ordinary Si–Si bond with additional O in the vicinity of the interface of SiO<sub>2</sub> with (001) silicon (model 2), 1.9 angstroms inside the silicon from interface 1
functional: r²SCAN
remark: one site in one model; not checked against measurements
binding energy of O relative to a free O atom (positive if bound), charge state 0 before and after binding: 7.54 eV
binding energy E<sub>b</sub> with respect to a free O atom (E<sub>F</sub> at the Si VBM, E<sub>b</sub> > 0 if bound): 7.54 eV
oxygen binding energy referenced to the free atom for a Fermi level in the middle of the silicon band gap (positive when bound): 7.54 eV
binding energy relative to an isolated O atom with the Fermi level at the Si conduction band minimum (positive = bound): 7.54 eV

N vacancy with added O near the interface of Si<sub>3</sub>N<sub>4</sub> on the polar faces of GaN, 1.5 Å deep in a-Si<sub>3</sub>N<sub>4</sub> on Ga-face GaN (0001), interface 1
functional: r²SCAN
remark: one site in one model; the defect moves or rebonds away from this site; not checked against measurements
binding energy of O relative to a free O atom (positive if bound), charge state +1 before and after binding: 7.95 eV
binding energy of O relative to a free O atom (positive if bound), charge state 0 before and after binding: 7.36 eV
binding energy of O relative to a free O atom (positive if bound), charge state -1 before and after binding: 7.35 eV
energy cost of removing the bound O as a free atom with the Fermi energy at the valence band edge E<sub>v</sub> of GaN: 7.95 eV
O binding energy E<sub>b</sub> (free-atom reference, positive if bound, E<sub>F</sub> at GaN midgap): 7.95 eV
BE w.r.t. free O atom (positive = bound, E<sub>F</sub> at GaN CB edge): 7.35 eV

nitrogen vacancy with added oxygen near the interface between Si<sub>3</sub>N<sub>4</sub> and (001) silicon, 2.1 Å into the a-Si<sub>3</sub>N<sub>4</sub> from interface 1
functional: r²SCAN
remark: one site in one model; includes a wider rearrangement of the stack; the defect moves or rebonds away from this site; not checked against measurements
binding energy of O relative to a free O atom (positive if bound), charge state -1 before and after binding: 9.67 eV
oxygen binding energy referenced to the free atom for a Fermi level in the middle of the silicon band gap (positive when bound): 9.06 eV
binding energy relative to an isolated O atom with the Fermi level at the Si conduction band minimum (positive = bound): 9.44 eV

Ge dangling bond backed by Si_2Ge, with added O, in the interface region of SiO<sub>2</sub> on a strain-relaxed Si<sub>0.5</sub>Ge<sub>0.5</sub>(001) substrate, d<sub>int</sub> = 0.9 Å (in Si<sub>0.5</sub>Ge<sub>0.5</sub>, from interface #1)
functional: r²SCAN
remark: one site in one model; the site was built around H, so may be tight; a lower structure may be missing; the passivant also bonds to other atoms; its rebonding leaves an atom further out short of a bond; not checked against measurements
binding energy of O relative to a free O atom (positive if bound), charge state 0 before and after binding: 6.36 eV
binding energy of O relative to a free O atom (positive if bound), charge state -1 before and after binding: 5.89 eV
energy cost of removing the bound O as a free atom with the Fermi energy at the valence band edge E<sub>v</sub> of Si<sub>0.5</sub>Ge<sub>0.5</sub>: 6.36 eV
O binding energy E<sub>b</sub> (free-atom reference, positive if bound, E<sub>F</sub> at Si<sub>0.5</sub>Ge<sub>0.5</sub> midgap): 6.15 eV
BE w.r.t. free O atom (positive = bound, E<sub>F</sub> at Si<sub>0.5</sub>Ge<sub>0.5</sub> CB edge): 5.89 eV

Si dangling bond (backed by two Si and one O) with added O near the interface of HfO2/SiO2 on Si(001), in the silicon, 0.6 Å away from interface 1 with SiO<sub>2</sub>, top (001) face
functional: r²SCAN
remark: one site in one model; the site was built around H, so may be tight; a lower structure may be missing; the passivant also bonds to other atoms; not checked against measurements
binding energy of O relative to a free O atom (positive if bound), charge state -1 before and after binding: 6.97 eV
binding energy relative to an isolated O atom with the Fermi level at the Si conduction band minimum (positive = bound): 6.66 eV